Computed values

Calculations on the trigonal Pd₂NiSb₆(101̄0) surface (P3̄1m) (17.2 Å thick) with PBEsol yield a surface energy of 0.8 J/m².

Calculations on the hexagonal Ba₃Sr₃Ca(0001) surface (P6₃/m) (10.3 Å thick) with PBEsol yield a surface energy of 0.4 J/m².

With HSE06, we obtain for the tetragonal TiBi₂(101) surface (I4/mcm) (8.9 Å thick) (remark: doubtful: it includes the strain energy of another functional's geometry) a surface energy of 0.7 J/m².

With SOGGA, we obtain for the (10-10) surface of Zr3Pt2AuAl3 (P-62m) (17.7 Å film) a surface energy of 2.3 J/m².

With TM, we obtain for the rutile magnesium difluoride(110) surface (13.1 Å thick) (remark: doubtful: it includes the strain energy of another functional's geometry) a surface energy of 0.8 J/m².

Calculations on the trigonal LuCuZnAs₂(112̄0) surface (P3m1) (8.1 Å thick) with SevenNet-0 (machine-learned potential) yield a surface energy of 0.8 J/m².

With HSE06, we obtain for the (110) surface of Ba3O2 (I41md) (10.9 Å film) (remark: doubtful: it includes the strain energy of another functional's geometry) a surface energy of 0.2 J/m².

Calculations on the tetragonal BeZn₃S₄(100) surface (I4̄2m) (5.2 Å thick) with LDA (remark: doubtful: it includes the strain energy of another functional's geometry) yield a surface energy of 1.7 J/m².